At the SevenNet-l3i5 (machine-learned potential) level, Au1 O1 S1 Y1 (Cmme) shows a lowest ω_opt(Γ) (< 0 if imaginary) of 30.56 cm-1.
At the HSE06 hybrid DFT level, Ga1 O6 Y3 (Cmc2₁) (uniaxial strain ε = +2.4% along [100]) (remark: doubtful) shows a mh* (harmonic average over directions) of 1.784 mₑ.
According to BEEF-vdW, tungsten bronze K₂LaNb₅O₁₅ has a mh* (harmonic average over directions) of 2.330 mₑ.
According to HSE06 hybrid DFT, Ca3 N1 P2 Y1 (Immm) (uniaxial strain ε = -0.75% along [001]) has a calculated band-gap energy of 1.4 eV.
At the TASK level, Ba3 Nb4 O15 Pb2 (P3m1) (remark: doubtful) shows a mh* (harmonic average over directions) of 2.168 mₑ.
At the M08-HX level, Hg3 Pb1 S2 Se2 (Pmm2) (Aem2-ordered) shows a calculated band-gap energy of 3.3 eV.
According to DFT (PBEsol), Cs2SiH6 (Fm-3m) (+1% uniaxial strain along [001]) has an electron effective mass of 0.42 mₑ.
According to DFT (PBEsol), Al4 Nb1 Ni2 Ti1 (Pmm2) has a formation enthalpy of -0.4 eV per atom.